Computed values

1. otherwise H-covered Ge(001)-2×1, reaction AsH3(g) → AsH2* + H* (dissociative adsorption) at the two atoms of one dimer (bare Ge and bare Ge), 2.56 nm² cell: r2SCAN+rVV10 (remark: this method missed its lab check on barriers) E$_a$ from the adsorbed state 0.62 eV, transition state energy with respect to the isolated reactants -0.12 eV, reverse activation energy 1.80 eV
2. interstitial H near the interface of amorphous HfO2 on amorphous InGa3Zn2O8, 1.4 Å into the amorphous InGa3Zn2O8 from interface 1, bonded to 1 O at charge +1, bonded to 1 In + 1 Zn at charge -1: DFT-r2SCAN (remark: one site in one model; one charge is only metastable; includes a wider rearrangement of the stack; the same calculation in HSE06 missed its lab check) (+1/-1) charge transition level above the VBM of amorphous InGa$_3$Zn$_2$O$_8$ 2.81 eV
3. surface reaction SiF$_3$_ads → SiF$_2$_ads + F_ads on single-crystal Ru(0001): rev-vdW-DF2 (remark: this method missed its lab check) activation barrier relative to the adsorbed reactant 1.09 eV
4. gaseous TeH(SMe)⁻, doublet, anion of: hydrido(methanethiolato)tellurium: ωB97X-D3(BJ) r(Te-H) (center to ligand) 1.653 Å, d(Te–S) 2.910 Å, H-Te-S bond angle 85 deg
5. single Si vacancy at the Si-terminated (111) surface of C54 TiSi$_2$, top atoms shifted to the lowest form found in the cut's own cell, with a the shortest axis and c the longest: DFT-r2SCAN (remark: not checked against measurements; its lowest form is 2 × Si vacancy plus Si adatom; a lower path may exist; a lower form of the defect may exist; the path runs obliquely to this direction) effective attempt frequency ν* (Vineyard) for migration across [$\bar{1}$10] 100 THz, size of the imaginary frequency along the reaction coordinate at the transition state, jump across [$\bar{1}$10] 3.2 THz
6. wurtzite AlN with Ca on 25% of the cation sites and Ta on 12.5% of the cation sites, stress-free, one quasi-random Al30Ca12Ta6N48 cell: DFT-HSE06 (remark: the same calculation in r2SCAN+rVV10 missed its lab check) optical dielectric constant normal to the c-axis 4.80, ε∞ (E ∥ c) 4.97
7. an adlayer of CH2CHCHCH2 on Ir(111), 1.03 nm² cell: RPBE//rev-vdW-DF2 (remark: a forced packing, past saturation) E$_{ads}$ per adsorbate at 4.8 nm⁻² (average, negative = bound) 1.04 eV
8. fluorinated m-HfO$_2$($\bar{1}$11) slab with F coverage of 18.3 nm⁻², one impact of a neutral 5 eV H atom, incident along the normal, aimed at a point 0.1 Å from the highest Hf atom, on a line that passes 0.54 Å from F 1.8 Å above the top and 0.10 Å from Hf at the top, slab at 0 K, at the moment of the greatest force on the projectile: r2SCAN+rVV10 on r2SCAN geometries (remark: not checked against measurements; one trajectory, not a mean) E$_{pot}$ relative to the resting slab plus the isolated projectile 2.77 eV
9. bare Mo(110), C atom (bonded to 3 H and C; one of 3 alike) of intact adsorbed tBuCOOH, coverage 0.89 per nm²: r2SCAN on r2SCAN+rVV10 geometries Q$_{Bader}$ of C (ground state) -0.04 e, final-state Bader charge of C, including the core-hole charge -1.12 e, adsorbate's uptake of Bader electrons in response to core ionisation (overstates the charge transfer) 0.40, difference between the highest and lowest initial-state C 1s shifts of like atoms 0.29 eV
10. gaseous Rh(Me-amd)(CO)2, name: dicarbonyl(N,N'-dimethylacetamidinato)rhodium: B2GP-PLYP-D3(BJ)//ωB97X-D3(BJ) (remark: not checked against measurements) ionization energy without geometry relaxation 7.84 eV, adiabatic IE 7.47 eV, adiabatic electron affinity EA_ad 0.45 eV, vertical electron detachment energy of the anion 1.51 eV
11. monoclinic β-Ga$_2$O$_3$ (C2/m) with 1.67% of the Ga atoms replaced by Zr (6.3×10²⁰ cm⁻³), periodically repeated neutral dopants, site with 6 O neighbors, r2SCAN lattice constants of the pristine host, no SOC: LAK on r2SCAN geometries (remark: not checked against measurements) mean energy E$_d$ − E$_v$ of the Zr-derived d level within the conduction band 5.22 eV, lowest energy of the zirconium d level in the conduction band, referenced to the top of the valence band 4.95 eV, upper edge of the zirconium d resonance in the conduction band with respect to the valence-band maximum 5.38 eV, filling fraction of the Zr d band within the conduction band 0.0 %, Zr character of the Zr d level in the conduction band 70 %
12. H interstitial in amorphous In-Ga-Zn-O (In:Ga:Zn = 1:3:6), avg. over sites: HISS (remark: a learned potential made the glass; not checked against measurements; only 16 of 32 sites gave a value; a larger cell would probably lower r2SCAN's barrier at some sites) lowest single-hop barrier from metal-bound H to hydroxyl, charge state -1 1.47 eV
13. clean C54-TiSi$_2$(001) relative to a-SiO$_2$ with a surface coverage of 4.1 OH nm⁻², initial uptake of Mo(CO)6 with no inhibitor, p$_{precursor}$ = 10 Pa: transition-state theory on r2SCAN+rVV10 (no better than guessing on published processes) (remark: this method missed its lab check on sticking probabilities; first steps on ideal surfaces, not a film's selectivity; one patch of a glass that a learned potential made; the slab has a lower form; this approach missed its lab check on selectivity; uptake on TiSi2(001) may be too high) lg of the uptake rate on TiSi$_2$(001) relative to that on SiO$_2$, at 150 °C 9.9, lg of the uptake rate on TiSi$_2$(001) relative to that on SiO$_2$, at 250 °C 8.8, lg of the uptake rate on TiSi$_2$(001) relative to that on SiO$_2$, at 350 °C 8.1
14. CpH(ads) → Cp(ads) + H(ads) on Rh(111): r2SCAN+rVV10//rev-vdW-DF2 (remark: not checked against measurements; the slab's lower magnetic state isn't used) reaction energy at infinite separation of the adsorbed species -0.73 eV
15. gaseous Ta(iPr)F4, name: tetrafluoro(isopropyl)tantalum: ωB97M-V//ωB97X-D3(BJ) Ta 5d weight in the excess-electron MO of the relaxed anion 68 %, F 2p weight in the excess-electron MO of the relaxed anion 11 %, Ta 6s weight in the excess-electron MO of the relaxed anion 10 %, proportion of the additional electron's orbital in the relaxed negative ion not described by the free atoms' occupied shells 5 %, RMS orbital radius of the additional electron in the relaxed negative ion 1.6 Å
16. OH-terminated amorphous Al$_2$O$_3$ (7.2 OH nm⁻²), reaction O-H* + Mo(NMe2)4 → O-Mo(NMe2)3* + HNMe2 (Mo(NMe2)4 = tetrakis(dimethylamido)molybdenum) at a full inhibitor layer of bis(dimethylamino)dimethylsilane (bound by SiMe2(NMe2)2 + H* → SiC4H12N* + C2H7N; 1.8 per nm²), less one molecule per cell,, simulation cell cross-section 1.11 nm²: optB88-vdW//r2SCAN+rVV10 (remark: not checked against measurements; an unconfirmed saddle; one patch of a glass that a learned potential made; the slab has a lower form) TS energy relative to separated reactants -0.99 eV, ΔE$_{TS}$, inhibited minus uninhibited surface, each at its best site 0.25 eV
17. Si$_3$N$_4$ on (111) silicon, Si atom (bonded to 1 N at 1.77 Å and 3 Si at 2.35 to 2.41 Å; 0.6 Å into the Si from the interface) in a stack: DFT-HSE06 (remark: one small model of the interface) ground-state IAO charge of Si 0.44 e
18. MoP (space group P$\bar{6}$m2), unsupported (0001) film with a thickness of 2.39 nm, made, 15 atomic planes, top and bottom surfaces terminated by molybdenum: DFT-r2SCAN geometry-optimised interlayer separation (layers 1 and 2 from the top) 1.392 Å, geometry-optimised interlayer separation (layers 2 and 3 from the top) 1.685 Å, geometry-optimised interlayer separation (layers 3 and 4 from the top) 1.574 Å
19. O vacancy near the interface of m-HfO$_2$(001) on a-SiO$_2$, 6.0 Å into the amorphous SiO2 from interface 1, total charge 0, reaction: Si-Si + H2 → Si-H + H-Si: DFT-HSE06 (remark: one path at one site in one model; an end point may not be fully relaxed; not checked against measurements) reverse activation energy 2.50 eV
20. a-InGaZnO$_4$ at a low density of 5.53 g/cm³, O atom (bonded to 2 Ga and 1 Zn; 3.76 Å from the defect) at an O vacancy (charge 0; the missing O was bonded to 1 Ga and 3 Zn; nearest metals Zn at 1.7 Å, Ga at 1.8 Å, Zn at 2.2 Å, Zn at 3.3 Å and Zn at 3.5 Å): LAK on r2SCAN geometries (remark: such values missed their lab check; a learned potential made the glass) C_Q (e²qQ/h) of ¹⁷O 5.26 MHz
21. gas-phase dissociation AlPhCl⁺ → AlPh + Cl⁺: ωB97M-V//ωB97X-D3(BJ) (remark: not checked against measurements) reaction energy for dissociation at 0 K 9.80 eV
22. AlBrI$_2$ adspecies on the Al termination of Al$_3$Ti(110): optB88-vdW//rev-vdW-DF2 (remark: the same calculation in rev-vdW-DF2 missed its lab check) adsorbate binding energy (negative = attractive) -2.32 eV, formation energy relative to Al(s), HBr(g), HI(g) and H$_2$(g) -5.37 eV
23. the gas-phase dissociative ionization e⁻ + MgCl → Mg⁺ + Cl + 2 e⁻: PBE0-D3(BJ)//ωB97X-D3(BJ) (remark: not checked against measurements) thermodynamic threshold (T = 0 K) 10.87 eV
24. a vacancy of Ge in free-standing monolayer GeS (puckered): r2SCAN+rVV10+SOC (remark: one charge is never the lowest in HSE06 (negative U); such values missed their lab check) trap level E$_t$ − E$_v$ (0/-) 1.24 eV, trap depth E$_c$ − E$_t$ (0/-) 0.71 eV, ε(0/-1) − E$_{vac}$ -4.09 eV, trap level E$_t$ − E$_v$ (-/2-) 1.43 eV, trap depth E$_c$ − E$_t$ (-/2-) 0.53 eV, ε(-1/-2) − E$_{vac}$ -3.91 eV